Calculations on H₃NSO₃ (solvent: water) (singlet, protonated at amide N; ligand, in any protonation state: sulfamate) with B3LYP-D4/C-PCM with no outer waters yield a N-H bond length of the most positive H of 1.030 Å and a zero-point energy of 139.3 kJ/mol.